Simulation summary

A nickel-for-hafnium substitution in c-trihafnium tetranitride (on 1 of 12 sublattice sites) was studied in DFT (PBEsol) (remark: doubtful: the moment doesn't fit the electron count, so bands are partly filled on this k-mesh), where its M<sub>tot</sub> per cell equals 1.404 μ_B and its largest local spin magnetic moment μ<sub>spin</sub> equals 0.693 μ_B. Within r2SCAN+D3(BJ), a lithium-for-magnesium substitution (site 2 of 3) in Mg<sub>5</sub>Zn<sub>3</sub>O<sub>8</sub> [P2/m] (on 1 of 10 sublattice sites) is found to have a M<sub>tot</sub> per cell of 0.944 μ_B and a largest local spin magnetic moment μ<sub>spin</sub> of 0.105 μ_B. Within DFT (PBEsol), V substituting for Ge in half-Heusler TiPtGe [F-43m] (25% V) (remark: doubtful) is found to have a M<sub>tot</sub> per cell of 1 μ_B. A tungsten-for-lutetium substitution in zircon-type lutetium vanadate (25% W doping) was studied in vdW-DF-cx, where its M<sub>tot</sub> per cell equals 1 μ_B and its largest local spin magnetic moment μ<sub>spin</sub> equals 1.387 μ_B. Within N12-SX, a neutral oxygen vacancy (next to 1 Ta) in Ba<sub>2</sub>LaCo<sub>2</sub>TaO<sub>8</sub> [P4/mmm] (28-atom simulation cell) is found to have a M<sub>tot</sub> per cell of 6.001 μ_B and a largest local spin magnetic moment μ<sub>spin</sub> of 2.539 μ_B. A nitrogen-for-oxygen substitution in Cs<sub>2</sub>MoOBr<sub>5</sub> [I4mm] (on 1 of 4 sublattice sites) was studied in r2SCAN meta-GGA, where its M<sub>tot</sub> per cell equals 3 μ_B and its largest local spin magnetic moment μ<sub>spin</sub> equals 0.474 μ_B. Within r2SCAN+rVV10, F substituting for O (site 5 of 5) in Co2B2O5 [P-1] (1 in 20) is found to have a M<sub>tot</sub> per cell of 23 μ_B and a largest local spin magnetic moment μ<sub>spin</sub> of 2.628 μ_B. A nickel-for-chromium substitution (site 2 of 2) in MnCr<sub>2</sub>SnO<sub>6</sub> [R3] (on 1 of 8 sublattice sites) was studied in WC, where its M<sub>tot</sub> per cell equals 4 μ_B and its largest local spin magnetic moment μ<sub>spin</sub> equals 4.307 μ_B. Neutral bismuth on the copper site in Cs<sub>5</sub>CuBi<sub>2</sub> [R-3m] (32-atom simulation cell) was studied in DFT (PBEsol) (remark: doubtful), where its M<sub>tot</sub> per cell equals 0.239 μ_B and its largest local spin magnetic moment μ<sub>spin</sub> equals 0.036 μ_B. An arsenic-for-oxygen substitution (site 2 of 3) in α-zinc(II) sulfate (6.25% As doping) was studied in DFT (PBEsol), where its M<sub>tot</sub> per cell equals 1 μ_B and its largest local spin magnetic moment μ<sub>spin</sub> equals 0.375 μ_B. Pb substituting for Bi in YBiO3 [C2/c] (1 in 8) was studied in r2SCAN meta-GGA, where its M<sub>tot</sub> per cell equals 1 μ_B and its largest local spin magnetic moment μ<sub>spin</sub> equals 0.231 μ_B. A neutral Sn vacancy in FeCoSn4 [I422] (24-atom cell) was studied in r2SCAN meta-GGA (remark: doubtful), where its M<sub>tot</sub> per cell equals 14.03 μ_B. A neutral Li vacancy in LiCa2ReO6 [C2/m] (40-atom cell) was studied in r2SCAN+D3(BJ) (remark: doubtful: the moment doesn't fit the electron count, so bands are partly filled on this k-mesh), where its M<sub>tot</sub> per cell equals 0.837 μ_B and its largest local spin magnetic moment μ<sub>spin</sub> equals 0.063 μ_B. Within r2SCAN+D3(BJ)-ATM, a gallium-for-silicon substitution in pyrochlore indium pyrosilicate (on 1 of 8 sublattice sites) is found to have a M<sub>tot</sub> per cell of 1 μ_B and a largest local spin magnetic moment μ<sub>spin</sub> of 0.104 μ_B. Within r2SCAN meta-GGA, Mg25Mn2Se27 [Imm2] (close pair) is found to have a M<sub>tot</sub> per cell of 10 μ_B, a largest local spin magnetic moment μ<sub>spin</sub> of 4.475 μ_B and an E<sub>int</sub> of the pair (< 0 for attraction) of 0.014 eV. Within DFT-LDA, a bismuth-for-sulfur substitution in chalcopyrite copper aluminium disulphide (on 1 of 16 sublattice sites) (remark: doubtful) is found to have a M<sub>tot</sub> per cell of 0.000 μ_B and a largest local spin magnetic moment μ<sub>spin</sub> of 0.000 μ_B.